Computed values

With WC, we obtain for fcc Cu a density of states within about 0.2 eV of the Fermi level of 0.309 states/eV per atom and a mean Fermi velocity of 10.72 10⁵ m/s.